DFT results

| Compound | Case | Method | Remark | Distance between the attacked Si and the leaving C [Å] | d(Si–Cl) between the attacked atom and the Cl from the molecule [Å] | Distance of the transferred hydrogen atom from the molecule's chlorine atom [Å] | r(leaving C···transferred H) [Å] |
|---|---|---|---|---|---|---|---|
| a-SiCN:H with 21 at.% H (modeled as Si46N32C26H28) | reaction Si-C + HCl → Si-Cl + H-C of one molecule with one Si-C bond, at one 1.96 Å bond picked for a low transition state and as typical, with the attacked Si bonded to 2 N and 2 C, and the leaving C to 1 H and 3 Si at angles of 106°, 114° and 120° to the bond, in the product | r²SCAN+rVV10 | the glass is a bond-switching model | 3.26 | 2.13 | 2.17 | 1.08 |